Simulation summary

1. Hf4AlC3 [P63/mmc], nitrogen replacing carbon (site 1 of 2), 16.7% N: LDA (VWN) near-Fermi-level density of states (DOS, window half-width ≈ 0.4 eV) 0.295 states/eV per atom
2. MgYScAl [F-43m]: HSE06 near-Fermi-level density of states (DOS, window half-width ≈ 0.4 eV) 0.480 states/eV per atom
3. ScFe6Ge4 [R-3m]: r2SCAN+rVV10 (remark: not the ground state) near-Fermi-level density of states (DOS, window half-width ≈ 0.4 eV) 0.488 states/eV per atom, degree of spin polarisation around E_F -21.38 %, highest spin magnetic moment among all atomic sites 2.777 μ_B
4. hexagonal Pd2Ge: MS-PBEl near-Fermi-level density of states (DOS, window half-width ≈ 0.4 eV) 0.234 states/eV per atom
5. ordered Sc3Ga0.25Al0.75 [P4/mmm], neutral scandium vacancy (site 3 of 5), 32-atom cell: r2SCAN+SOC near-Fermi-level density of states (DOS, window half-width ≈ 0.4 eV) 1.238 states/eV per atom
6. δ-AuSn [P63/mmc], chromium replacing gold, 1 in 16: r2SCAN+rVV10 (remark: doubtful) near-Fermi-level density of states (DOS, window half-width ≈ 0.4 eV) 0.329 states/eV per atom, net μ_spin per cell 4.413 μ_B
7. LaAuGa5 [P4/mmm]: PBEsol near-Fermi-level density of states (DOS, window half-width ≈ 0.4 eV) 0.398 states/eV per atom
8. Rh2PtIn [P4/mmm], neutral rhodium-on-indium antisite defect, 32-atom cell: PBEsol near-Fermi-level density of states (DOS, window half-width ≈ 0.4 eV) 0.977 states/eV per atom
9. RbBi2 [Fd-3m], K substituting for Rb, 25% K: r2SCAN (remark: doubtful: the k-mesh, or the interpolation on it, may be too coarse) near-Fermi-level density of states (DOS, window half-width ≈ 0.4 eV) 0.512 states/eV per atom
10. MgLa2Zn4Si3 [P-4m2], Ni substituting for Zn (site 3 of 3), 6.25% Ni: r2SCAN+SOC near-Fermi-level density of states (DOS, window half-width ≈ 0.4 eV) 0.255 states/eV per atom
11. WSiC2 [R3m], antimony replacing tungsten (site 2 of 4), 25% Sb: LAK near-Fermi-level density of states (DOS, window half-width ≈ 0.4 eV) 0.338 states/eV per atom
12. Ru5Co2 [R-3m], nickel replacing ruthenium (site 3 of 3), 20% Ni: PBEsol near-Fermi-level density of states (DOS, window half-width ≈ 0.4 eV) 1.291 states/eV per atom, degree of spin polarisation around E_F -13.02 %, net μ_spin per cell 2.556 μ_B, highest spin magnetic moment among all atomic sites 1.550 μ_B
13. Zr3VS8 [R-3m]: LDA near-Fermi-level density of states (DOS, window half-width ≈ 0.4 eV) 0.351 states/eV per atom, degree of spin polarisation around E_F 73.78 %, highest spin magnetic moment among all atomic sites 1.154 μ_B
14. C15 TaCr2, manganese replacing chromium, 1 in 16: rMS-RPBEl near-Fermi-level density of states (DOS, window half-width ≈ 0.4 eV) 1.041 states/eV per atom
15. AlB2-type PuB2 [P6/mmm], C substituting for B, 1 in 24: LDA (remark: not the ground state) near-Fermi-level density of states (DOS, window half-width ≈ 0.4 eV) 1.635 states/eV per atom, degree of spin polarisation around E_F 65.67 %, net μ_spin per cell 45.11 μ_B, highest spin magnetic moment among all atomic sites 3.534 μ_B
16. Ta5WAl2C4 [P-3m1], neutral tungsten-on-tantalum antisite defect (site 3 of 3), 48-atom cell: PBEsol near-Fermi-level density of states (DOS, window half-width ≈ 0.4 eV) 0.329 states/eV per atom
17. D024 ZrPd3 [P63/mmc]: rev-vdW-DF2 near-Fermi-level density of states (DOS, window half-width ≈ 0.4 eV) 0.205 states/eV per atom
18. Ba5Ag3 [Fmmm], indium replacing silver (10-fold site), 1 in 12: HSE12s near-Fermi-level density of states (DOS, window half-width ≈ 0.4 eV) 0.889 states/eV per atom
19. Hf3ZrN2 [P-3m1]: SG4 near-Fermi-level density of states (DOS, window half-width ≈ 0.4 eV) 0.671 states/eV per atom
20. TaNb3V2C3 [P3m1], neutral Nb-on-Ta antisite, 36-atom cell: GAM near-Fermi-level density of states (DOS, window half-width ≈ 0.4 eV) 0.539 states/eV per atom
21. LaRh3Ga2 [P6/mmm], Ca substituting for La, 1 in 6: r2SCAN+SOC near-Fermi-level density of states (DOS, window half-width ≈ 0.4 eV) 0.486 states/eV per atom
22. Hf2Ti2VN5 [R-3m], phosphorus replacing nitrogen (next to 6 Hf), 6.67% P: BEEF-vdW near-Fermi-level density of states (DOS, window half-width ≈ 0.4 eV) 0.511 states/eV per atom
23. Sr2TiAlO6 [Fm-3m], neutral Ti vacancy, 40-atom cell: HSE06 near-Fermi-level density of states (DOS, window half-width ≈ 0.4 eV) 0.559 states/eV per atom
24. Ni3Fe4Cu [Cmmm]: WC near-Fermi-level density of states (DOS, window half-width ≈ 0.4 eV) 0.739 states/eV per atom, degree of spin polarisation around E_F -44.53 %, highest spin magnetic moment among all atomic sites 2.588 μ_B
25. PtPd4Se8 [R-3m], molybdenum replacing palladium (site 1 of 2), 6.25% Mo: HSE06 near-Fermi-level density of states (DOS, window half-width ≈ 0.4 eV) 0.235 states/eV per atom
26. Co5Ag3 [P3m1], gold replacing silver (site 2 of 3), 8.33% Au: WC near-Fermi-level density of states (DOS, window half-width ≈ 0.4 eV) 0.944 states/eV per atom, degree of spin polarisation around E_F -66.13 %, net μ_spin per cell 33.33 μ_B, highest spin magnetic moment among all atomic sites 1.722 μ_B
27. Ti2TaRu4Al [P4/mmm]: HSE06 near-Fermi-level density of states (DOS, window half-width ≈ 0.4 eV) 0.087 states/eV per atom
28. NiAl2O4 [I41/amd], rhodium replacing aluminum, 1 in 8: r2SCAN near-Fermi-level density of states (DOS, window half-width ≈ 0.4 eV) 0.004 states/eV per atom, net μ_spin per cell 8 μ_B, highest spin magnetic moment among all atomic sites 1.699 μ_B
29. RhCoNiAl [I-4m2]: r2SCAN+rVV10 near-Fermi-level density of states (DOS, window half-width ≈ 0.4 eV) 0.733 states/eV per atom, degree of spin polarisation around E_F -58.03 %, highest spin magnetic moment among all atomic sites 1.838 μ_B
30. Hf2Mo3Si4 [P21/c]: PBEsol near-Fermi-level density of states (DOS, window half-width ≈ 0.4 eV) 0.552 states/eV per atom, G_H 105.8 GPa, Hill Young's modulus E_H 270.9 GPa, ν_H 0.280, longitudinal sound speed in the polycrystalline material 6.137 km/s, aggregate shear-wave velocity V_S 3.390 km/s
31. Sc3AsTe3 [P21/m], neutral arsenic vacancy, 28-atom cell: optB86b-vdW near-Fermi-level density of states (DOS, window half-width ≈ 0.4 eV) 0.328 states/eV per atom
32. Ti4InSbN2 [P-6m2], neutral indium-on-antimony antisite defect, 32-atom cell: PBEsol near-Fermi-level density of states (DOS, window half-width ≈ 0.4 eV) 0.610 states/eV per atom